DFT results

formula & space group & system & functional & remark & result & experiment \\
\hline
Tl3Lu2AlCl18 & P21212 & - & r²SCAN & - & magnetization M 0.0 μB/atom & - \\
Mg7RuMo16O56 & P1 & gap: HSE06, wavelength: 589, thickness: 500 & r2SCAN with independent particles and HSE06's gap, at 589 nm & - & sub-direct-gap refractive index n(589 nm) 2.12; birefringence Δn at 589 nm for a photon energy below the direct gap 0.102 & - \\
Sb$_7$Te & #12 & - & r2SCAN+rVV10 & - & bulk elastic modulus 54 GPa & - \\
Cs2FeO4 & Pnma & - & r2SCAN+U & - & calculated minimum direct energy gap 2.15 eV & - \\
IrOs$_2$P$_6$(102) & #58 & - & r²SCAN & - & surface formation energy 1.4 J m⁻² & - \\
FeSi$_2$Tb & #11 & - & r²SCAN & 4f moments left out & magnetization M 0.0 μB/atom & - \\
ordered Ga$_{0.5}$Al$_{0.5}$S & #160 & - & HSE & - & calculated VBM–CBM gap 2.2 eV & - \\
Au$_3$Y & #139 & - & r²SCAN & - & shear modulus 20 GPa; elastic modulus (E) 56 GPa & - \\
MoSn16Ge8Si7 & P-4 & - & r²SCAN & - & bulk elastic modulus 58 GPa & - \\
La$_3$Pd$_4$Zn$_7$(001) & #12 & - & r²SCAN & - & surface formation energy 0.9 J m⁻² & - \\
HgZn$_6$BeTe$_8$ & P$\bar{4}$2m & - & r2SCAN+rVV10 & - & bulk elastic modulus 52 GPa & - \\
wurtzite AsGa & #186 & - & HSE & - & calculated minimum direct energy gap 1.44 eV; calculated E$_{gap}$ with SO coupling 1.32 eV & AsGa (cubic, F-43m): band gap = 1.42 eV (direct); AsGa (zincblende, F-43m): band gap = 1.43 eV \\
RbAc5P4Te2 & P-3m1 & - & r²SCAN & - & ΔH$_f$ -1.7 eV/atom & - \\
Al$_4$Ba & #139 & - & r²SCAN & - & degree of current spin polarization (negative when minority-spin dominated) 0.00 %; minimum plasma energy ħω_p over all directions 2.25 eV; plasma frequency maximized over polarization directions 4.43 eV; ρλ product 26.6 10⁻¹⁶ Ω m²; ρλ along the best axis 20.7 10⁻¹⁶ Ω m²; worst-axis ρλ product 62.6 10⁻¹⁶ Ω m² & - \\
ordered In$_{1.5}$Al$_{0.5}$O$_3$ & #8 & - & r²SCAN & - & atomic volume 13 Å^3/atom & - \\
Ge$_3$LaRu(111) & #223 & - & r²SCAN & - & surface formation energy 1.2 J m⁻² & - \\
La$_2$O$_{32}$Sr$_{29}$ & #12 & - & r²SCAN & - & atomic volume 17 Å^3/atom & - \\
Te$_4$Th(110) & #125 & - & r2SCAN+rVV10 & - & surface formation energy 0.3 J m⁻² & - \\
ordered Mg$_{0.5}$Zn$_{0.5}$As & #14 & - & r2SCAN+rVV10 & - & bulk elastic modulus 64 GPa & - \\
N$_4$O$_4$Zr$_5$ & #216 & - & DD-r2SCANH with spin-orbit coupling & - & calculated VBM–CBM gap 3.6 eV & - \\
Ge$_{16}$Hf$_6$ScTa(011) & #35 & - & r²SCAN & on the second side of (011), nearest to Ta & dissociative adsorption barrier of gas-phase H$_2$ (r2SCAN) 0.25 eV & - \\
Ca$_3$GeSSe$_3$ & #31 & - & r2SCAN+rVV10 & - & bulk elastic modulus 54 GPa & - \\
Hf$_3$N$_5$Sc & #8 & - & r²SCAN & - & magnetization M 0.0 μB/atom & - \\
AsPSe$_3$ & #14 & - & r2SCAN+D4 & - & density 4.36 g cm⁻³; formation energy with respect to competing phases -2 meV/atom & - \\